Computed values

We ran DFT-PBE on CuPt-ordered In$_{2}$AsSb and found that its energy of formation is -0.18 eV per atom.
When a sulfur atom occupying a phosphorus lattice site (S$_{\mathrm{P}}$) in cubic Sn$_{4}$As$_{3}$P (Pm$\bar{3}$m) (site fraction 1/4) is calculated with DFT-PBE (remark: doubtful), the substitution energy is -0.90 eV.
When monoclinic HfVTe$_{4}$ (P2/m) is calculated with rev-vdW-DF2, the lattice constant a is 6.552 Å, the lattice constant b is 3.791 Å, the lattice constant c is 6.613 Å, the density is 7.481 g/cm³, the mean distance to the nearest neighbour is 2.771 Å and the β of the conventional cell is 90.16 °.
We ran DFT (LDA) on orthorhombic TiNbO$_{4}$ (Cmmm) and found that its volume is 10.7 Å³ per atom.
When the (010) surface of SnSiO4 (Cmmm) (6.4 Å film) is calculated with DFT-PBEsol, the mean distance to the nearest neighbour is 1.849 Å, the distance between the film's outermost nuclei is 5.806 Å and the shortest distance between two atoms is 1.734 Å.
We ran PBE+D3(BJ) on the (11$\bar{2}$0) surface plane of hexagonal LaAgO$_{2}$ (P6$_{3}$/mmc) (slab thickness = 9.6 Å) (remark: doubtful: it includes the strain energy of another functional's geometry) and found that its surface energy is 1.01 J/m².
We ran PBE+D3(BJ) on a nanosheet of monoclinic HfZr$_{2}$S$_{6}$ (C2/m) (2-layer) and found that its mean distance to the nearest neighbour is 2.549 Å, its height between the outermost atoms is 8.681 Å and its mean spacing of the layers is 5.759 Å.
We ran RPBE+D3+U on a zinc atom occupying an indium lattice site (Zn$_{\mathrm{In}}$) (site 2 of 3) in triclinic InGaAs$_{2}$ (P1) (site fraction 1/6) and found that its calculated gap between filled and empty levels is 0.000 eV.
When the (100) surface plane of tetragonal LiFeP (P4/nmm) (slab thickness = 3.6 Å) is calculated with r2SCAN+rVV10 (remark: doubtful: the average over energy may be far from the value at the Fermi level itself, and can even change the other way), the density of states within about 0.2 eV of the Fermi level is 0.753 states/eV per atom.
We ran optB88-vdW on a sheet of WMoTe4 (Pmmn) (1 layer) and found that its ionization potential is 4.28 eV.
When the (11$\bar{2}$0) surface plane of trigonal HfTiTaN$_{3}$ (P3m1) (slab thickness = 6.1 Å) is calculated with DFT (LDA), the surface energy is 3.03 J/m².
We ran DFT (LDA) on a neutral vacant titanium site (Va$_{\mathrm{Ti}}$) (site 2 of 2) in trigonal WTi$_{3}$N$_{4}$ (P$\bar{3}$m1) (32-atom supercell) and found that its density of states within about 0.4 eV of the Fermi level is 0.415 states/eV per atom.